Crystal & Space group & System & observed & Theory & Remark & γ$_{surf}$ [J/m2] \\
\hline
CdSiPAs (010) & Cc, monoclinic & 4.1 Å slab & - & r2SCAN+D3(BJ) & doubtful: it includes the strain energy of another functional's geometry & 0.72 \\
CoCrP$_{2}$ (001) & P2$_{1}$/m, monoclinic & 5.8 Å slab & - & r2SCAN & - & 1.70 \\
Mg$_{2}$LaPt (010) & Cmcm, orthorhombic & 5.2 Å slab & - & rev-vdW-DF2 & doubtful: it includes the strain energy of another functional's geometry & 0.94 \\
TaW$_{4}$Mo (001) & P2$_{1}$/m, monoclinic & 15.5 Å slab & - & MACE-MPA-0 (machine-learned potential) & - & 3.30 \\
HfPd2Cu & I4/mmm & (100) surface, 7.9 Å film & - & HSE06 & doubtful: it includes the strain energy of another functional's geometry & 2.00 \\
Nb$_{2}$Co$_{2}$In (101) & P4/mbm, tetragonal & 7.0 Å slab & - & MACE-MPA-0 (machine-learned potential) & - & 1.96 \\
YZr4Ru5 & P4/mmm & (110) surface, 9.2 Å film & - & HISS & doubtful: it includes the strain energy of another functional's geometry & 2.57 \\
V$_{4}$NiGa (100) & Cmmm, orthorhombic & 9.8 Å slab & - & HISS & doubtful: it includes the strain energy of another functional's geometry & 2.62 \\
tantalum (0001) & P6$_{3}$/mmc, hexagonal & 13.7 Å slab & Ta (bcc, Im-3m): mean surface energy 2.9 J/m² (best value, extrapolated to 0 K) & rev-vdW-DF2 & doubtful: it includes the strain energy of another functional's geometry & 3.65 \\
CdBiSb (11$\bar{2}$0) & P3m1, trigonal & 10.6 Å slab & - & PET-OMat-S (machine-learned potential) & - & 0.26 \\
Y3Ru2Ge4 & C2/m & (010) surface, 8.6 Å film & - & PBEsol & - & 1.66 \\
HfCoAl (10$\bar{1}$0) & P$\bar{6}$2m, hexagonal & 17.7 Å slab & - & BLYP & doubtful: it includes the strain energy of another functional's geometry & 1.65 \\